Computed values

With PBE+D3(BJ), we obtain for tetragonal Ge9Si (#119) a lowest optical phonon at the zone centre (negative if imaginary) of 60.83 cm⁻¹.

Calculations on trigonal AlCuTe2 (#156) (ε_biax = -1% in the (0001) plane) with DFT (LDA) yield a lowest optical phonon at the zone centre (negative if imaginary) of 35.91 cm⁻¹.

Calculations on orthorhombic In3Li2PbSn2 (#47) with PET-MAD-S 1.6 (machine-learned potential) yield a lowest optical phonon at the zone centre (negative if imaginary) of 32.09 cm⁻¹.

Calculations on antifluorite Li2O (ε_biax = -1% in the (111) plane) with DFT-r2SCAN yield a lowest optical phonon at the zone centre (negative if imaginary) of 460.0 cm⁻¹.